Computed values

r2SCAN shifted to the HSE06 gap predicts that SrCrPa₂O₈ in Cmmm has a refractive index along the a axis at 589 nm of 2.46, a refractive index at 589 nm for light polarized along b of 2.03 and a refractive index along the c axis at 589 nm of 2.36.

r2SCAN+rVV10 shifted to the HSE06 gap gives C12H22N4O10 in P-1 a principal refractive index at 589 nm (19° from b) of 1.54, a refractive index nearly perpendicular to (100) at a wavelength of 589 nm of 1.63 and a refractive index at 20° from [001] at a wavelength of 589 nm of 1.70.

r2SCAN shifted to the HSE06 gap gives RhNbO₄ in C2/m a refractive index at 589 nm for light polarized at 19° to a of 2.43, a refractive index at 37° from [001] at a wavelength of 589 nm of 2.59 and a refractive index at 589 nm for light polarized along b of 3.11.

r2SCAN shifted to the HSE06 gap gives Ba₃Rh₂RuO₉ in R3m a refractive index at 589 nm (E ⊥ c) of 3.14 and a refractive index along the c axis at 589 nm of 2.82.

r2SCAN shifted to the HSE06 gap gives Ba₄Nd₄Zn₃PtO₁₅ in P6₃mc a refractive index at 589 nm (E ⊥ c) of 2.09 and a refractive index along the c axis at 589 nm of 2.11.

r2SCAN shifted to the HSE06 gap gives Rb₂Li₁₄Pd₃O₁₄ in Immm a refractive index along the a axis at 589 nm of 2.21, a refractive index at 589 nm for light polarized along b of 2.15 and a refractive index along the c axis at 589 nm of 2.23.

r2SCAN shifted to the HSE06 gap predicts that PbAu₂F₈ in I422 has a refractive index at 589 nm (E ⊥ c) of 1.70 and a refractive index along the c axis at 589 nm of 1.83.

r2SCAN+rVV10 shifted to the HSE06 gap gives La6PtCl11 in C2/m a refractive index at 23° from [001] at a wavelength of 589 nm of 1.87, a refractive index at 589 nm for light polarized at 27° to a of 1.90 and a refractive index at 589 nm for light polarized along b of 2.67.

r2SCAN shifted to the HSE06 gap gives AlNb(PO₄)₂(SO₄) in Cc a refractive index at 4° from [001] at a wavelength of 589 nm of 1.73, a refractive index at 589 nm for light polarized along b of 1.75 and a refractive index nearly perpendicular to (100) at a wavelength of 589 nm of 1.78.

r2SCAN+rVV10 shifted to the HSE06 gap predicts that K₂CaCuCl₅ in Cmc2₁ has a refractive index along the a axis at 589 nm of 1.73, a refractive index at 589 nm for light polarized along b of 1.69 and a refractive index along the c axis at 589 nm of 1.70.

r2SCAN+rVV10 shifted to the HSE06 gap gives C₇H₇CeN₂O₈ in P1̄ a principal refractive index at 589 nm (45° from b) of 1.61, a refractive index at 589 nm for light polarized at 48° to a of 1.86 and a refractive index at 43° from [001] at a wavelength of 589 nm of 2.34.

r2SCAN shifted to the HSE06 gap gives Na₂SrZn₂S₄ in C2/m a refractive index at 589 nm for light polarized at 18° to a of 2.08, a refractive index at 589 nm for light polarized along b of 2.14 and a refractive index at 59° from [001] at a wavelength of 589 nm of 2.18.

r2SCAN shifted to the HSE06 gap gives Cd₂(OH)₃Cl in Pnma a refractive index along the a axis at 589 nm of 1.71, a refractive index at 589 nm for light polarized along b of 1.70 and a refractive index along the c axis at 589 nm of 1.72.

r2SCAN+U shifted to the HSE06 gap predicts that AcCrUO₆ in P3̄1c has a refractive index at 589 nm (E ⊥ c) of 2.14 and a refractive index along the c axis at 589 nm of 2.01.

r2SCAN shifted to the HSE06 gap gives BaPuTiO₆ in P3̄1c a refractive index at 589 nm (E ⊥ c) of 2.28 and a refractive index along the c axis at 589 nm of 1.96.

r2SCAN shifted to the HSE06 gap gives TlLa₃O₆ in Cmc2₁ a refractive index along the a axis at 589 nm of 2.07, a refractive index at 589 nm for light polarized along b of 2.16 and a refractive index along the c axis at 589 nm of 2.23.

r2SCAN shifted to the HSE06 gap gives V2CoIrSi2 in Pm a refractive index at 589 nm for light polarized along b of 7.03, a refractive index along the a axis at 589 nm of 7.08 and a refractive index along c* at a wavelength of 589 nm of 7.20.

r2SCAN shifted to the HSE06 gap predicts that LiSnSbS₄ in Imma has a refractive index along the a axis at 589 nm of 2.51, a refractive index at 589 nm for light polarized along b of 2.74 and a refractive index along the c axis at 589 nm of 2.79.

r2SCAN+rVV10 shifted to the HSE06 gap gives C3H10ClN3S in P-1 a refractive index at 38° from [001] at a wavelength of 589 nm of 1.64, a principal refractive index at 589 nm (25° from b) of 1.66 and a refractive index at 589 nm for light polarized at 29° to a of 1.95.

r2SCAN shifted to the HSE06 gap+SOC predicts that Ac₂O₂Te in I4/mmm has a refractive index at 589 nm (E ⊥ c) of 2.57 and a refractive index along the c axis at 589 nm of 2.39.

r2SCAN+U shifted to the HSE06 gap predicts that Ni₃PaO₆ in R3 has a refractive index at 589 nm (E ⊥ c) of 3.20 and a refractive index along the c axis at 589 nm of 3.05.

r2SCAN shifted to the HSE06 gap predicts that Cs₂H₆TeO₆Cl₂ in P2₁/c has a refractive index at 49° from [001] at a wavelength of 589 nm of 1.64, a refractive index at 589 nm for light polarized along b of 1.65 and a refractive index at 589 nm for light polarized at 31° to a of 1.65.

r2SCAN+rVV10 shifted to the HSE06 gap gives Rb₂PaPu₂S₆ in C2/m a refractive index along the a axis at 589 nm of 3.09, a refractive index along c* at a wavelength of 589 nm of 2.03 and a refractive index at 589 nm for light polarized along b of 2.44.

r2SCAN+rVV10 shifted to the HSE06 gap predicts that C₁₅H₁₁IO₂S in P1̄ has a refractive index at 589 nm for light polarized at 19° to a of 1.66, a principal refractive index at 589 nm (35° from b) of 1.98 and a refractive index at 25° from [001] at a wavelength of 589 nm of 2.34.

r2SCAN+rVV10 shifted to the HSE06 gap gives Sr2AgCl6 in P21/c a refractive index at 589 nm for light polarized along b of 1.88, a refractive index at 589 nm for light polarized at 52° to a of 2.14 and a refractive index at 17° from [001] at a wavelength of 589 nm of 2.21.

r2SCAN shifted to the HSE06 gap predicts that Sr₅CaAl₂O₈F₂ in Fmm2 has a refractive index along the a axis at 589 nm of 1.78, a refractive index at 589 nm for light polarized along b of 1.77 and a refractive index along the c axis at 589 nm of 1.78.

r2SCAN+rVV10 shifted to the HSE06 gap predicts that KUSe3S in P21/m has a refractive index at 589 nm for light polarized at 32° to a of 2.95, a principal refractive index at 589 nm (12° from b) of 3.39 and a refractive index at 11° from [001] at a wavelength of 589 nm of 4.41.

r2SCAN+rVV10 shifted to the HSE06 gap predicts that LiPH₂Se₂ in C2/m has a refractive index at 589 nm for light polarized along b of 2.06, a refractive index at 589 nm for light polarized at 51° to a of 2.11 and a refractive index at 31° from [001] at a wavelength of 589 nm of 2.50.

r2SCAN+U+rVV10 shifted to the HSE06 gap gives C₃H₇MnNO₆ in Pna2₁ a refractive index along the a axis at 589 nm of 1.60, a refractive index at 589 nm for light polarized along b of 1.61 and a refractive index along the c axis at 589 nm of 1.61.

r2SCAN shifted to the HSE06 gap gives Na₂CuPd₂O₆ in C2/m a refractive index along c* at a wavelength of 589 nm of 2.15, a refractive index along the a axis at 589 nm of 2.64 and a refractive index at 589 nm for light polarized along b of 2.68.

r2SCAN+rVV10 shifted to the HSE06 gap gives SeOF₂ in Pca2₁ a refractive index along the a axis at 589 nm of 1.73, a refractive index at 589 nm for light polarized along b of 1.71 and a refractive index along the c axis at 589 nm of 1.70.

r2SCAN+rVV10 shifted to the HSE06 gap gives K₂CeYTe₄ in P2/m a refractive index along c* at a wavelength of 589 nm of 2.38, a refractive index at 589 nm for light polarized along b of 2.59 and a refractive index along the a axis at 589 nm of 2.60.